Computed values

Within rev-vdW-DF2, Ga2Ir2MgY (P-3m1) is found to have a formation energy per atom of -0.66 eV per atom.

Within PBEsol, ordered Hg0.2Zn0.8Te0.2S0.8 (P1) is found to have a formation energy per atom of -0.61 eV per atom.